DFT results

RbAg2TaCl8 (P-1) by r2SCAN+rVV10 → ΔH$_f$ -1.40 eV atom⁻¹